DFT results

compound & symmetry & functional & CBM effective mass [m₀] \\
\hline
Ba$_{2}$ZnO$_{2}$ClBr & I4mm & r²SCAN & 0.39 \\
NaPbIrH$_{6}$ & P3m1 & rMGGAC & 0.69 \\